DFT results

Formula & System & Functional & Remark & log10 of net reaction events per site per second at 150 °C, disregarding competing reactions & log10 of net reaction events per site per second at 250 °C, disregarding competing reactions & log10 of net reaction events per site per second at 350 °C, disregarding competing reactions \\
\hline
amorphous SiO₂ surface with an OH density of 4.1 nm⁻² & reaction O-H* + HfCl4 → O-HfCl3* + HCl at a full inhibitor layer of acetic acid (bound by AcOH + OH* → C2H3O2* + H2O; 3.4 per nm²), 1.45 nm² cell, gas at 10 Pa & transition-state theory on rev-vdW-DF2//r2SCAN+rVV10 & not checked against measurements; one patch of a glass that a learned potential made; the slab has a lower form; with estimated vibrations & -1.4 & -1.1 & -1.1 \\